| Crystal | System | Functional | Remark | Mean initial-state O 1s core-level shift (CLS) in binding energy vs. the same atoms without the defect [eV] |
|---|---|---|---|---|
| a-InGaZnO₄ model prepared by cooling at 3 K/ps | 13 non-hydroxyl O atoms (those within 4 Å of the defect) at interstitial H (charge -1; as a hydroxyl; nearest metals Zn at 2.3 Å, Zn at 2.5 Å, In at 2.6 Å, In at 2.6 Å and Ga at 3.0 Å) | r2SCAN | not checked against measurements; a learned potential made the glass; it may ionize in a larger cell; metals trap two of the electrons, and in HSE06 such forms are almost never as stable as charge +1; without the cell's charged background, about 0.2 eV higher per unit of positive charge | -0.08 |